DFT results

According to DD-r2SCAN, interstitial N in monoclinic HfO2 [P21/c] (in its lowest form at each charge) (remark: not checked against measurements) has a relaxation volume in charge state +1 with the Fermi level at the valence band maximum of 1.9 Å^3, a relaxation volume in charge state +1 with the Fermi level at the conduction band minimum of 3.1 Å^3, a rate of change of the formation energy with equibiaxial tensile strain in (001), charge +1, Fermi level at the top of the valence band of -89 meV/% and a ∂E_form/∂ε for [100] uniaxial loading with free lateral relaxation, tensile strain positive, charge +1, Fermi energy at the VBM of 7 meV/%. According to r²SCAN, niobium replacing silicon in beta-SiC (most stable configuration of each charge state) (remark: not checked against measurements) has a relaxation volume in charge state +1 with the Fermi level at the valence band maximum of 7.4 Å^3, a relaxation volume in charge state +1 with the Fermi level at the conduction band minimum of 7.0 Å^3, a rate of change of the formation energy with equibiaxial tensile strain in (001), charge +1, Fermi level at the top of the valence band of -142 meV/% and a ∂E_form/∂ε for [110] uniaxial loading with free lateral relaxation, tensile strain positive, charge +1, Fermi energy at the VBM of -75 meV/%.